| compound | symmetry | case | method | remark | result |
|---|---|---|---|---|---|
| CaCuF₆ | R-3 | -1.6% biaxial strain in the (0001) plane | PBEsol+SOC | doubtful: the average over energy may be far from the value at the Fermi level itself, and can even change the other way | density of states N(E) averaged over approximately E_F ± 0.2 eV 0.636 states/eV per atom |
| Ba₂SrB₂O₆ | R-3m | - | DD-RSH-CAM | - | calculated minimum direct band gap 6.967 eV |
| Sr₂SnI₆ | C2/m | +3% biaxial strain in the (001) plane | DFT (LDA) | - | E_strain 6.381 meV atom⁻¹; average in-plane stress (σ_xx + σ_yy)/2 (tensile > 0) 0.752 GPa |
| TiSn | P6₃/mmc | on the lattice of TiGe | HISS | without LO-TO splitting | highest-frequency Γ mode without LO–TO splitting 380 cm^-1 |